DFT results

crystal, symmetry, case, theory, remark, result
Ga7AlAs8, F-43m, "Ti on Ga's site, an ordered alloy, on the 24g site with 4 As neighbours at a mean 2.46 Å", HSE06, this method missed its lab check on levels, "E_ZPL (electron capture, initial charge +1) 1.16 eV"
zinc-blende ZnS, F-43m, Mo on Zn's site, r²SCAN with HSE06 band edges, -, "zero-phonon line energy E_ZPL for capture of a hole by the defect with charge 0 2.08 eV; relaxation energy E_rel (hole capture, initial charge 0) 0.42 eV; mean energy of the phonons coupled to hole capture by a centre of charge 0 31 meV; lower limit of the Huang-Rhys parameter for hole capture at q = 0 13.3; classical NMP hole-capture barrier (initial charge state 0) 1.65 eV; emission linewidth at 300 K for hole capture by the 0 charge state 0.37 eV"
Al₇BN₈, Cm, "cerium incorporated on the aluminum sublattice (Ce_Al), an ordered alloy, on the 4b site with 4 N neighbours at a mean 1.90 Å", HSE06, not checked against measurements, "zero-phonon line energy E_ZPL for capture of a hole by the defect with charge 0 2.68 eV; relaxation energy E_rel (hole capture, initial charge 0) 1.16 eV; mean energy of the phonons coupled to hole capture by a centre of charge 0 70 meV; classical NMP hole-capture barrier (initial charge state 0) 0.50 eV; luminescence peak if a centre of charge 0 captures a hole radiatively 1.52 eV; emission linewidth at 300 K for hole capture by the 0 charge state 0.72 eV"
ordered In₀.₂₅Al₀.₇₅P, P4̄3m, "carbon incorporated on the aluminum sublattice (C_Al), an ordered alloy", HSE06, a charge may not be stable; this method missed its lab check on levels, "zero-phonon line energy E_ZPL for capture of a hole by the defect with charge 0 1.60 eV; relaxation energy E_rel (hole capture, initial charge 0) 0.97 eV; mean energy of the phonons coupled to hole capture by a centre of charge 0 19 meV; lower limit of the Huang-Rhys parameter for hole capture at q = 0 51.4; classical NMP hole-capture barrier (initial charge state 0) 0.10 eV; luminescence peak if a centre of charge 0 captures a hole radiatively 0.63 eV"